DFT results

PtIn5 (space group P21/m), (100) surface, 8.3 Å film; BEEF-vdW; E_vac − EF 4.19 eV
Ni₂Sn₃(10-11) surface (space group R-3c), 10.5 Å thick; EV93; E_vac − EF 3.66 eV
Pt₂PdGe₄(10-11) surface (space group R-3m), 10.2 Å thick; PBEsol; E_vac − EF 4.69 eV
Ta₄CoP(101) surface (space group P4/mcc), 5.7 Å thick; r²SCAN+rVV10; E_vac − EF 4.23 eV
ZrRh3Ge2 (space group P63/mmc), (10-10) surface, 3.7 Å film; r²SCAN+SOC; E_vac − EF 4.59 eV
TiAu₂Cu(110) surface (space group P4/mmm), 4.2 Å thick; r²SCAN; E_vac − EF 4.44 eV
RhAuCu₂(110) surface (space group P4/mmm), 7.8 Å thick; PBEsol; E_vac − EF 5.09 eV
Ti₂W(110) surface (space group I4/mmm), 11.3 Å thick; v2-sregTM; E_vac − EF 4.69 eV
Sc₂SiSe(10-10) surface (space group R-3m), 10.9 Å thick; LDA; E_vac − EF 3.88 eV
Sr₃InAlSi₂(010) surface (space group Imm2), 9.5 Å thick; r²SCAN; E_vac − EF 3.20 eV
ordered Ta₂W₀.₅Mo₀.₅(110) surface (space group P4/mmm), 9.1 Å thick; LDA; E_vac − EF 4.90 eV
Ni₂AuIn(100) surface (space group I-4m2), 7.6 Å thick; r²SCAN; E_vac − EF 4.56 eV
Hf₂VN₃(10-10) surface (space group P-3m1), 8.1 Å thick; optB88-vdW (remark: doubtful); E_vac − EF 3.96 eV
PdCu₂(001) surface (space group I4/mmm), 13.4 Å thick; r²SCAN; E_vac − EF 4.41 eV
Ca₃Co₄Ga₂(010) surface (space group C2/m), 4.1 Å thick; HSE06 (remark: doubtful); E_vac − EF 2.52 eV
Hf₃RhCo₂Al₃, (10-10)-oriented film, thickness ≈ 12 Å, indices referred to the ordered cell, Zr substituted for the outermost Hf; PBEsol; E_vac − EF 3.89 eV
Ti4AlSiC2 (space group P-6m2), (11-20) surface, 6.1 Å film; r²SCAN; E_vac − EF 3.11 eV
AgIn₂AsSe₂(100) surface (space group I-4m2), 10.7 Å thick; GAM; E_vac − EF 4.72 eV
Pd₆Ge₂Sb(10-10) surface (space group P-62m), 6.2 Å thick; HSE06 (remark: doubtful); E_vac − EF 4.43 eV
SrPd₄Bi₂, (001)-oriented film, thickness ≈ 11 Å, indices referred to the ordered cell, Sb substituted for the outermost Bi; PBEsol; E_vac − EF 3.98 eV
Rh₅NiAl₄(110) surface (space group P4/mmm), 6.3 Å thick; PBEsol; E_vac − EF 4.87 eV
Ta₅Nb₂(001) surface (space group I4/mmm), 11.5 Å thick; r²SCAN; E_vac − EF 3.64 eV
Cr₂AlB₂ MAB phase(100) surface, 5.8 Å thick; PBEsol; E_vac − EF 4.32 eV
HfTa₅Mo₆(001) surface (space group Immm), 6.8 Å thick; HSE06; E_vac − EF 4.84 eV
La₆Co₂N(110) surface (space group C2/m), 11.2 Å thick; r²SCAN; E_vac − EF 2.49 eV
PrTiGe(100) surface (space group P4/nmm), 8.0 Å thick; PBEsol; E_vac − EF 2.82 eV
L12 MnPd₃(111) surface, 6.7 Å thick; HSE06; E_vac − EF 4.76 eV
La₄As₂TeS(110) surface (space group Imma), 12.2 Å thick; HISS; E_vac − EF 2.63 eV
Ti₂NbCo(110) surface (space group P4/mmm), 6.4 Å thick; LDA; E_vac − EF 3.77 eV
Ti2Cr (space group I4/mmm), (101) surface, 5.8 Å film; r²SCAN+rVV10; E_vac − EF 3.44 eV
Nb₅W₃(110) surface (space group P4/mmm), 6.8 Å thick; r²SCAN+SOC; E_vac − EF 4.66 eV
ordered Ba₂.₅Ca₀.₅Mg₂(110) surface (space group P4/mmm), 12.2 Å thick; AM05; E_vac − EF 0.97 eV